| formula | space group | case | method | remark | result |
|---|---|---|---|---|---|
| fluorinated monoclinic HfO2(-111), with 18.3 F per nm² | - | surface Hf atom (bonded to 3 O and 4 F; 2.2 Å below the surface's top heavy atom; one of 3 alike) | r²SCAN+rVV10 | the surface is metastable, as it has a lower form | shortest bond length Hf-O 1.96 Å; longest bond length Hf-O 2.22 Å; shortest bond length Hf-F 2.00 Å; longest bond length Hf-F 2.33 Å |
| InGaZnO₄ (amorphous) | - | Ga atom (bonded to 4 O; 2.73 Å from the defect) at interstitial H (charge +1; as a hydroxyl; nearest metals In at 2.5 Å, In at 2.7 Å, Ga at 2.7 Å, Ga at 2.9 Å and In at 3.1 Å) | LAK on r²SCAN geometries | such values missed their lab check; a learned potential made the glass | quadrupole coupling C_Q of ⁷¹Ga 9.3 MHz |
| bare Ru(0001) slab | - | C atom (in C2H6N; bonded to 3 H and N; one of 2 alike) of reacted Ta(NMe2)5 (split into C8H24N4Ta (on Ru) and C2H6N (on Ru)), coverage 0.99 per nm² | r²SCAN on r²SCAN+rVV10 geometries | other products may be lower | Bader charge of C (ground state) 0.31 e; Bader charge of C (with the core hole, counting its charge) -0.77 e; adsorbate's gain of Bader electrons with the core hole (which overstates the charge transfer) 0.65; range of the initial-state C 1s shifts over the like atoms (highest less lowest) 0.06 eV |
| Si0.5Ge0.5(100)-(2×1), with one H on each dimer atom, after replacing 3.3 H per nm² by Cl | - | 1.23 nm² cell | r²SCAN+rVV10 | one random arrangement of the alloy; this method missed its lab check on level shifts | highest occupied level of the slab (relative to vacuum) -5.68 eV; lowest unoccupied level of the slab (relative to vacuum) -4.29 eV |
| alpha-Al2O3 | R-3c | Fe on Al's site, net spin 4 μB at charge -1 and 3 μB at charge -2 | DD-r²SCAN | such barriers missed their lab check, and real ones can be far lower | classical capture barrier from the configuration-coordinate curves (electron capture at charge -1) 0.00 eV; Marcus capture barrier (electron capture at charge -1) 0.00 eV |
| gaseous RuOBr4 | - | name: tetrabromooxoruthenium | ωB97M-V//ωB97X-D3(BJ) | - | Br 4p share of the orbital emptied by vertical ionization 100 %; root-mean-square radius of the orbital emptied by vertical ionization 2.6 Å |
| a Si dangling bond (backed by two Si and one O) near the interface of Al2O3 on Si(001) | - | 0.6 Å into the Si from interface 1, the upper (001) face of Si against Al2O3, total charge 0, reaction: Si• + HF → Si-F + H | r²SCAN | one path at one site in one model; a route with other bond changes is lower; the released atom ends up bonded, not free; not checked against measurements | energy of the transition state relative to the neutral dangling bond alone and HF in the gas 0.91 eV |
| non-crystalline In–Ga–Zn oxide with [In]:[Ga]:[Zn] = 5:1:3 | - | O atom (bonded to 2 In and 1 Zn at 1.90 to 2.11 Å), defect-free, quenched sample 1 | r²SCAN | such values missed their lab check; a learned potential made the glass | quadrupole coupling C_Q of ¹⁷O 3.99 MHz; field-gradient asymmetry η 0.48 |
| rutile titania | - | fluorine substitutional on oxygen (FO), charge 0, spin 1/2, about Cs symmetry, nucleus: Ti with 5 O at 1.98 to 2.04 Å and 1 F at 2.08 Å, with the most spin | DD-PBE0 on HSE06 geometries | - | net spin on the atom (in its Voronoi cell) 0.653 electrons |
| Pd₅ZnP | P4/mmm | (100) top surface, current in that plane and perpendicular to [010], single crystal with fully diffuse surfaces | r²SCAN + a Boltzmann size-effect model | not checked against measurements; its bulk resistivity comes from a calculation that missed its lab check | square-wire resistivity at 295 K (5 nm wide) 26.6 μΩ cm; square-wire resistivity at 295 K (10 nm wide) 19.0 μΩ cm; square-wire resistivity at 295 K (20 nm wide) 14.9 μΩ cm |
| adsorbate-free W(110) surface | - | ordered monolayer of the sulfonic acid C8H18O3S (R-SO3H → RSO3* + ½ H2, R = octyl), 4.72 molecules per nm², 1 per cell | BEEF-vdW on rev-vdW-DF2 geometries | this kind of calculation missed its lab check; such changes were mostly too negative | change in work function on coating -3.35 eV |
| H/Si(001)-(2×1) (fully covered apart from the reacting sites) | - | band of the symmetric C-H stretch of CH3 bonded to Si (one mode per cell) at the reacting site after the step SiH3CH3(g) → SiH2CH3* + H* (at the two atoms of one dimer (bare Ge and bare Ge)), 2.4 nm² cell | PBEsol | not checked against measurements; the product may have lower forms; rough, from few k-points | infrared intensity (per cell, summed over both in-plane directions) 0.8 km/mol |